DFT results

| Crystal | Symmetry | System | Theory | Calculated band gap [eV] |
|---|---|---|---|---|
| Mg8PdAu2 | Immm, No. 71 | (001) slab, 6.2 Å thick | HSE06 | 0.00 |
| Zr2Rh2Au | P4/mbm, No. 127 | (100) slab, 11.0 Å thick | HISS | 0.00 |
| MgScHf | P4/nmm, No. 129 | (100) slab, 11.1 Å thick | BEEF-vdW | 0.00 |
| V2CAs2 | R-3m, No. 166 | two-dimensional crystal, 2-layer-thick film | LDA | 0.00 |
| TiAlNb2C4 | C2/m, No. 12 | (010) slab, 6.2 Å thick | HSE12s | 0.00 |
| Rb2CdSnCl6 | R-3 | (10-10) surface, 8.7 Å film | rVV10 | 2.72 |
| AgSb | P2_1/m, No. 11 | - | HSEsol | 0.00 |
| Hg2SeTe | Pmn2_1, No. 31 | (100) slab, 13.4 Å thick | HSE12s | 1.03 |